Computed values

Q: What does MACE-MPA-0 (machine-learned potential) give for GaIn₃Se₄ (Pm3̄m)?
A: The G_VRH is 18.99 GPa, the E_VRH is 49.42 GPa, the maximum phonon frequency at Γ (simulation cell) is 130.7 1/cm, the mixing energy relative to InSe and GaSe in the Fm3̄m structure is 6.063 meV atom⁻¹, the isotropic Poisson ratio (VRH) is 0.301 and the polycrystalline longitudinal elastic wave velocity vl is 3.336 km/s.

Q: What does r2SCAN+D4 give for gold at the silver position (site 2 of 2) in Al₅Ag (P3m1) (1 in 8)?
A: The density of states within about 0.4 eV of the Fermi energy is 0.343 states/eV per atom.